First-principles data

HSE06+D3(BJ) run on Ag3Cu5O4 (Cm), +3% biaxial strain in the (001) plane finished: theoretical electronic band gap = 1.39 eV
DFT (LDA) run on Ca3SO6 (Cmcm), at 2 gigapascals finished: theoretical electronic band gap = 1.87 eV